r2SCAN predicts that CsRbLi2Se2 in P4mm has a cell volume per atom of 28.0 Å^3/atom.
PBEsol predicts that B1 Zr1 in Cmcm has a N(E) within ~0.2 eV of EF of 0.734 states/eV per atom, a Fermi-surface average of vF of 3.695 10⁵ m/s, a GH of 129.0 GPa, an E_VRH of 311.1 GPa, a Poisson's ratio (Voigt–Reuss–Hill average) of 0.206 and an isotropic aggregate VP of 7.364 km s⁻¹.
HSE06 gives Cd5 Mg1 S6 in R3 (in the unit cell of MgCd5Se6) a calculated bandgap of 2.13 eV.
r2SCAN predicts that ordered Ba0.75Sr0.25GaSi in P-6m2 has a N(E) within ~0.4 eV of EF of 0.400 states/eV per atom, a highest Γ-point phonon frequency of the simulation cell of 355.3 cm⁻¹ and a SrGaSi–BaGaSi mixing energy (P-6m2 endmembers as reference) of 7.585 meV atom⁻¹.
TASK predicts that MgHgO2 in R-3m (+2% uniaxial strain along [1-100]) has a calculated bandgap of 3.02 eV.
r2SCAN predicts that Al2 Co1 Cu1 in P4/mmm has a N(E) within ~0.2 eV of EF of 0.499 states/eV per atom, a Fermi-surface average of vF of 4.852 10⁵ m/s, a direction-averaged Drude plasma frequency of 5.340 eV, an unscreened plasma energy in the basal plane of 5.771 eV, an unscreened plasma frequency along c of 4.349 eV and a ρ0λ averaged over transport directions of 9.138 10⁻¹⁶ Ω m².
SCAN predicts that Al1 As1 Ga2 P4 in Amm2 (remark: doubtful: it includes the strain energy of another functional's geometry) has an E_form of -0.22 eV atom⁻¹.
r2SCAN+rVV10 predicts that Cd1 I6 Pb2 in C2/m has an average distance from the Cd site to its 6 nearest neighbors of 3.032 Å.
LDA gives Ir7 Rh1 in Fm-3m a calculated bandgap of 0.00 eV.
r2SCANh predicts that Al1 Bi1 Cu2 O1 Se3 in P1 has a calculated bandgap of 1.18 eV.
PBE0-1/3+SOC gives Bi1 F1 Te1 in P63mc (biaxial ε∥ = -2%, (0001) plane) a calculated Eg^dir of 2.371 eV, an energy relative to the unstrained structure of 5.989 meV atom⁻¹ and a mean biaxial stress (tension positive) of -1.680 GPa.
HISS gives D022 VAl3 in I4/mmm ((110) in-plane biaxial strain of +1%, no out-of-plane cell relaxation) (remark: without LO-TO splitting) an ω_max(Γ) of 410 cm⁻¹.
PBEsol gives pyrochlore Lu2V2O7 (uniaxially strained by +2.4% along [110]) (remark: without LO-TO splitting) an ω_max(Γ) of 659 cm⁻¹.
PBEsol gives Cs2 Hg1 P2 Rb2 in R-3m a C13 of 6.17 GPa, a C33 of 35.27 GPa, a C44 of 5.21 GPa, a Poisson's ratio (Voigt–Reuss–Hill average) of 0.293, an isotropic aggregate VP of 2.440 km s⁻¹ and a transverse wave speed cT in a polycrystalline solid of 1.320 km s⁻¹.
PET-OMat-S (machine-learned potential) predicts that As2 Pb1 Zn1 in I-42d has a GH of 23.11 GPa, an E_VRH of 59.41 GPa, a C11 of 63.97 GPa, a C12 of 36.26 GPa, a C13 of 36.58 GPa and a C33 of 68.39 GPa.
LDA predicts that F5 Mo1 Na2 in P4/mmm (remark: not the ground state) has a cell volume per atom of 15.3 Å^3/atom.
r2SCAN+rVV10 gives Hf1 Mo4 Se10 in P-3m1 a lowest zone-center optical phonon frequency (negative if imaginary) of 15.65 cm⁻¹.
MACE-MPA-0 (machine-learned potential) gives Ca1 La2 Ru1 Y1 in P4/mmm an E_form of -0.17 eV atom⁻¹.
r2SCAN predicts that Cl2 Cs2 I2 Mg1 in I4/mmm (uniaxially strained by -0.75% along [100]) has an energy relative to the unstrained structure of 0.133 meV atom⁻¹ and a σ_uniaxial (tensile > 0) of -0.152 GPa.
r2SCAN-L predicts that HfTaS3Se in P3m1 has a N(E) within ~0.2 eV of EF of 0.378 states/eV per atom.
HSE06 predicts that As4 Ca1 Mg5 in P-3m1 (biaxial ε∥ = -1.5%, (10-10) plane) has a calculated Eg^dir of 1.990 eV, an energy relative to the unstrained structure of 3.194 meV atom⁻¹ and a mean biaxial stress (tension positive) of -1.572 GPa.
MS-PBEl gives Cu1 Nb2 Ru1 in P4/mmm a cell volume per atom of 15.1 Å^3/atom.
PBEsol predicts that Cu3WAs2 in P-4m2 (on the lattice of CrCu3As2) has a N(E) within ~0.2 eV of EF of 0.287 states/eV per atom.
PET-MAD-S 1.6 (machine-learned potential) predicts that Ag2 Cu2 S4 Ti1 in I-42m has a cell volume per atom of 19.9 Å^3/atom.